ordered Cd₀.₄Hg₀.₆S₀.₄Te₀.₆(112̄0) surface (space group R3m), 4.4 Å thick layer
functional: HSE06
computed minimum direct energy gap: 2.279 eV